Calculated properties

1. C₃Mo₂NbTa (R3m, No. 160), V_C⁰ (next to 3 Mo and 3 Nb), 28 atoms per supercell: r2SCAN meta-GGA mean radial displacement of the defect's first coordination shell (positive outward) 0.032 Å, greatest distance moved by any host atom 0.097 Å
2. MoNaO₂ (P-1, No. 2), Ta_Mo (site 2 of 2), 1 out of 8: PBEsol+DMFT largest screened d-shell local moment in the paramagnetic phase 0.452 μ_B, highest instantaneous on-site magnetic moment of the d electrons 1.624 μ_B